{"compound": "α-aluminum oxide", "system": "Hg_Al, charge 0, spin 1/2, about C1 symmetry, nucleus: Hg with 6 O at 2.05 to 2.31 Å, part of the defect, 2.2 Å from the atom with the most spin", "method": "HSE06", "remark": "the isotropic part lacks core polarization", "principal ¹⁹⁹Hg hyperfine value (smallest in size) [MHz]": -1162, "principal ¹⁹⁹Hg hyperfine value (middle in size) [MHz]": -1527, "principal ¹⁹⁹Hg hyperfine value (largest in size) [MHz]": -1656}